Calculated properties

At the LDA level, a Sb-for-S substitution (next to 2 In and 1 Sn) in rhombohedral In4SnS8 in R3m, no. 160 (1-in-16 replacement) (remark: doubtful: it includes the strain energy of another functional's geometry) shows a substitution energy of 1.94 eV. According to GGA-PBE, PdNiSi2 in Pmn21 has a density of states within about 0.2 eV of the Fermi level of 0.265 states/eV per atom. According to WC, beta-Si3N4(0001) surface in P63/m, no. 176 (5.8-Å-thick slab) has an ionization energy of 6.14 eV. At the GGA-PBEsol level, a Ba-for-Rb substitution in cubic ordered Cs0.75Rb0.25F in Pm-3m, no. 221 (1-in-4 replacement) shows a lattice constant a of 5.953 Å, a mean distance from the doped site to its 6 nearest neighbours of 2.594 Å and a change in volume per atom of 3.549 %. According to GGA-PBE, barite-type BaSeO4(100) surface (4.6-Å-thick slab) has a mean distance to the nearest neighbour of 1.848 Å, a distance between the film's outermost nuclei of 4.146 Å and a shortest distance between two atoms of 1.655 Å. According to PBE+D3, Sb on a lattice site in trigonal Se in P3221, no. 154 (1-in-27 replacement) has a computed gap between filled and empty levels of 0.000 eV. At the GGA-PBEsol level, the (11-20) surface of HfSe in P-6m2 (7.0 Å film) shows a computed band gap of 0.00 eV. At the r²SCAN level, the (11-20) surface of BeGeAs2 in R3m (3.8 Å film) shows an electron affinity of 4.44 eV. At the r²SCAN level, a Li-for-Fe substitution in a sheet of FeS (5.56% Li doping) shows a work function of 4.86 eV. At the GGA-PBEsol level, tetragonal ThRhSi3(100) surface in I4mm, no. 107 (8.5-Å-thick slab) (remark: doubtful) shows a density of states within about 0.2 eV of the Fermi level of 0.309 states/eV per atom. At the GGA-PBE level, tetragonal ZnCuF4 in I4/mcm, no. 140 (remark: doubtful) shows a hole mass (harmonic mean over directions) of 5.874 m_e. According to r²SCAN, monoclinic GeCSi6 in Pm, no. 6 has a density of states within about 0.4 eV of the Fermi level of 0.073 states/eV per atom. According to GGA-PBE, a Sn-for-Si substitution in cubic VCoSi in F-43m, no. 216 (1-in-8 replacement) has a substitution energy of 1.69 eV. At the GGA-PBE level, tetragonal ordered Hf0.5Zr0.5N in P4/mmm, no. 123 (at a (001) biaxial strain of -0.8%) shows a density of states within about 0.4 eV of the Fermi level of 0.297 states/eV per atom. At the HSE06@PBE level, a neutral O vacancy (site 6 of 8) in triclinic ordered Sn0.25Si0.5Ge0.25O2 in P1, no. 1 (24-site supercell) shows a computed widest gap near the Fermi level of 4.837 eV and a computed gap between filled and empty levels of 4.837 eV. According to LAK, a neutral As vacancy (site 3 of 3) in TaNb5As6 in P-6m2 (36-atom cell) has a density of states within about 0.4 eV of the Fermi level of 0.294 states/eV per atom. According to PBE+D3(BJ), a neutral Cd vacancy (site 5 of 5) in Cd5ZnSSe5 in Pm (24-atom cell) (remark: doubtful) has a net spin moment of the cell of 0.267 μB and a largest spin moment on one atom of 0.052 μB. According to MACE-MPA-0+D3(BJ) (machine-learned potential), a neutral P vacancy (next to 2 Ga and 2 In) in orthorhombic ordered In0.2Ga0.8P in Imm2, no. 44 (30-atom simulation cell, with respect to the elemental phases) has a formation energy of 1.67 eV. At the optB88-vdW level, the (111) surface of L12 LaPd3 in Pm-3m (9.6 Å film) shows a work function of 3.73 eV. At the PW91 level, tetragonal SnSe2(110) surface in I-42d, no. 122 (8.2-Å-thick slab) shows an ionization energy of 5.85 eV. At the GGA-PBE level, a neutral C interstitial in tetragonal Ta3B2 in P4/mbm, no. 127 (30-atom supercell, B-rich conditions) shows a formation energy of 1.81 eV. According to GGA-PBE, cubic ordered GaAs0.75P0.25 in P-43m, no. 215 has a density of 4.830 g/cm³, a mean distance to the nearest neighbour of 2.438 Å, a lattice constant a of 5.686 Å, a mean distance from As to its 4 nearest neighbours of 2.478 Å and a mean distance from P to its 4 nearest neighbours of 2.415 Å. According to MACE-MPA-0 (machine-learned potential), monoclinic ordered ScTa0.5Nb0.5O4 in Cm, no. 8 has a highest zone-centre vibration of the computed cell of 939.1 cm⁻¹. According to GGA-PBE, rhombohedral MoSiC2(11-20) surface in R3m, no. 160 (7.8-Å-thick slab) has a density of states within about 0.2 eV of the Fermi level of 0.472 states/eV per atom. At the r²SCAN level, orthorhombic TiGeSi(010) surface in Imm2, no. 44 (7.0-Å-thick slab) shows a density of states within about 0.2 eV of the Fermi level of 0.510 states/eV per atom. At the GGA-PBEsol level, a Co-for-Al substitution in rhombohedral ordered Sc0.4In0.4Al0.2N in R3m, no. 160 (1-in-4 replacement) shows a substitution energy of 3.09 eV. At the rVV10 level, a Ba-for-La substitution (next to 16 Al) in tetragonal La2CuAl7 in P4mm, no. 99 (10% Ba doping) shows a density of states within about 0.4 eV of the Fermi level of 0.347 states/eV per atom. At the LDA level, a sheet of ZrNCl in R-3m (1 layer) shows a formation energy of -2.23 eV/atom. According to PET-OMat-S (machine-learned potential), cubic PbF2(111) surface (17.0-Å-thick slab) has a surface energy of 0.21 J/m2. At the rev-vdW-DF2 level, a sheet of monoclinic ordered ZrS0.5Se1.5 in Cm, no. 8 (thickness of 2 layers) (remark: doubtful) shows an electron affinity of 5.42 eV. According to r²SCAN, a Ge-for-As substitution (site 1 of 2) in monoclinic ordered GaP0.2As0.8 in Cm, no. 8 (1-in-12 replacement) has a lattice constant a of 6.870 Å, a lattice constant b of 19.91 Å, a lattice constant c of 3.968 Å, a mean distance from the doped site to its 4 nearest neighbours of 2.415 Å and a change in volume per atom of 0.073 %. At the LDA level, triclinic Mg6CdHgZn4O12 in P1, no. 1 (remark: doubtful: it includes the strain energy of another functional's geometry) shows a formation energy of -2.14 eV/atom.